First-principles data

Crystal, Case, Method, Result
HfO2 in the orthorhombic Pbcn structure with 3.12% Mg on the cation sublattice and 1.56% charge-compensating vacancies on the O sublattice, "clamped to the polar phase's (001) plane at -1% biaxial strain, in its own lowest orientation, one quasi-random Hf31MgO63 cell", r2SCAN+rVV10, ECN(Mg) 4.9; average length of bonds to Mg 2.033 Å; ECN(Hf) 5.8; average length of bonds to Hf 2.078 Å; ECN(O) 2.9; average length of bonds to O 2.078 Å
monoclinic (P21/c) ZrO2 with Mg on 3.12% of the cation sites and compensating vacancies on 1.56% of the O sites, "clamped to the polar phase's (001) plane at +1% biaxial strain, in its own lowest orientation, one quasi-random Zr31MgO63 cell", r2SCAN+rVV10, ECN(Mg) 5.7; average length of bonds to Mg 2.120 Å; ECN(Zr) 6.7; average length of bonds to Zr 2.145 Å; ECN(O) 3.4; average length of bonds to O 2.146 Å